| Crystal | Symmetry | System | Method | Remark | Work function Φ [eV] |
|---|---|---|---|---|---|
| Sc2Ni2Si | Immm | (100) surface, 5.8 Å film | r2SCAN+rVV10 | - | 4.0 |
| Cr2Mn | P-3m1 | (0001) surface, 12.2 Å film | BLYP | doubtful | 3.7 |
| orthorhombic CsKPt2O4 | #38 | (010) slab, thickness t = 7.6 Å | r2SCAN | - | 3.7 |
| tetragonal Nb4WSi3 | #140 | (101) slab, thickness t = 9.0 Å | PBEsol | - | 4.1 |
| MgAg3Zn3 | - | (0001) film, about 9 Å thick (on the ordered crystal's own axes), with Hg for the outermost Ag | HSE06 | - | 4.3 |
| tetragonal Pt2Ag3 | #84 | (001) slab, thickness t = 8.0 Å | r2SCAN | - | 4.9 |
| tetragonal Ca4SnP | #123 | (101) slab, thickness t = 8.2 Å | PBEsol | - | 2.1 |
| GdNi4As2 | P42/mnm | (001) surface, 9.3 Å film | HSE12s | doubtful | 3.7 |
| tetragonal ScHfP2 | #141 | (110) slab, thickness t = 9.2 Å | PBEsol | - | 3.9 |
| orthorhombic LaSc2Ga4 | #71 | (100) slab, thickness t = 10.2 Å | WC | - | 3.4 |
| orthorhombic NbPtAu | #63 | (010) slab, thickness t = 14.9 Å | optB88-vdW | - | 5.2 |
| tetragonal BaSc2As2 | #139 | (101) slab, thickness t = 8.3 Å | vdW-DF-cx | - | 2.8 |
| C1b MnRhSb | - | (110) slab, thickness t = 6.4 Å | HSE06 | - | 4.4 |
| BaPdIn | C2/m | (001) surface, 11.4 Å film | r2SCAN | - | 2.2 |
| monoclinic Ba2Zn2Al | #12 | (010) slab, thickness t = 4.9 Å | r2SCAN+SOC | - | 2.2 |
| tetragonal LaAgCuGe2 | #119 | (100) slab, thickness t = 8.5 Å | LDA | - | 3.9 |